Computed values

Al(CH3CH(CH2)CH3) adsorbed on Al-terminated γ-TiAl(110) / rev-vdW-DF2 / shortest Al–Ti bond length between adsorbate and surface: 2.58 Å / shortest bond from adsorbate Al to surface Al: 2.83 Å / internal Al-C bond length of the adsorbate: 2.00 Å / r_max(C–C), adsorbate-internal bonds: 1.54 Å
AlBrCl on the Al-terminated (110) surface of Al3Ti / rev-vdW-DF2 / shortest Al–Ti bond length between adsorbate and surface: 2.58 Å / shortest bond from adsorbate Al to surface Al: 2.87 Å / shortest Br–Al bond length between adsorbate and surface: 2.85 Å / shortest Cl–Al bond length between adsorbate and surface: 2.64 Å / internal Al-Br bond length of the adsorbate: 2.40 Å / internal Al-Cl bond length of the adsorbate: 2.24 Å
AlCl3 on the bare titanium (0001) surface, coverage 0.84 per nm², intact / rev-vdW-DF2 (remark: the program warned about an electronic state; may include a change of the slab's magnetic state; at best metastable, as a reacted form is lower in r2SCAN+rVV10) / shortest bond from adsorbate Al to surface Ti: 2.48 Å